DFT results

| crystal | space group | system | functional | result |
|---|---|---|---|---|
| KMgH3 | Pm-3m | -2.25% uniaxial strain along [111], other dimensions held | PBEsol | mean distance to the nearest neighbour 2.129 Å; shortest distance from Mg to its first shell of neighbours 1.970 Å; longest distance from Mg to its first shell of neighbours 1.970 Å |
| Ga2Li3 | R-3m, #166 | +5.4% shear strain between [0001] and [11-20] | PBEsol | mean distance to the nearest neighbour 2.597 Å; shortest distance from Li to its first shell of neighbours 2.590 Å; longest distance from Li to its first shell of neighbours 3.216 Å |
| Au | - | +2% biaxial strain in the (001) plane, other dimensions held | PBEsol | mean distance to the nearest neighbour 2.915 Å; shortest distance from Au to its first shell of neighbours 2.915 Å; longest distance from Au to its first shell of neighbours 2.944 Å |
| 6H-SiC | - | +1.6% uniaxial strain along [0001], other dimensions held | PBEsol | mean distance to the nearest neighbour 1.892 Å; shortest distance from C to its first shell of neighbours 1.891 Å; longest distance from C to its first shell of neighbours 1.918 Å |
| Ti2W3 | I4/mmm, #139 | on the lattice of W3Mo2 | PBEsol | mean distance to the nearest neighbour 2.688 Å; mean distance from the Ti site to its 8 nearest neighbours 2.750 Å |
| PtHfSi | F-43m, #216 | +2.4% biaxial strain in the (001) plane, other dimensions held | PBEsol | mean distance to the nearest neighbour 2.657 Å; shortest distance from Hf to its first shell of neighbours 2.657 Å; longest distance from Hf to its first shell of neighbours 2.657 Å |
| ZrAl3 | Pm-3m | on the lattice of ZrIr3 | PBEsol | mean distance to the nearest neighbour 2.783 Å; mean distance from the Al site to its 12 nearest neighbours 2.783 Å |
| AlNb3 | Immm, #71 | on the lattice of Mo3Al | r²SCAN | mean distance to the nearest neighbour 2.663 Å; mean distance from the Nb site to its first shell of neighbours 2.847 Å |
| alpha-GeTe | R3m | +1.5% biaxial strain in the (0001) plane, other dimensions held | r²SCAN | mean distance to the nearest neighbour 2.837 Å; shortest distance from Ge to its first shell of neighbours 2.837 Å; longest distance from Ge to its first shell of neighbours 3.328 Å |
| ε-Ti2N | P42/mnm | +3.6% biaxial strain in the (001) plane, other dimensions held | PBEsol | mean distance to the nearest neighbour 2.079 Å; shortest distance from Ti to its first shell of neighbours 2.079 Å; longest distance from Ti to its first shell of neighbours 2.153 Å |
| ZrO2 | I41/amd, #141 | on the lattice of TiO2 | PBEsol | mean distance to the nearest neighbour 1.921 Å; mean distance from the Zr site to its 6 nearest neighbours 1.957 Å |
| BaTe | Fm-3m, #225 | on the lattice of PbTe | PBEsol | mean distance to the nearest neighbour 3.218 Å; mean distance from the Ba site to its 6 nearest neighbours 3.218 Å |